iridium in Fm-3m, #225, one argon atom captured by a single vacancy / r²SCAN (remark: not checked against measurements; the small cell strains the interstitial, raising its energy) / log10 of the vacancy-to-host-atom ratio at which half of the argon is trapped at 100 °C -119.9 / log10 of the vacancy-to-host-atom ratio at which half of the argon is trapped at 400 °C -66.7 / log10 of the vacancy-to-host-atom ratio at which half of the argon is trapped at 800 °C -42.1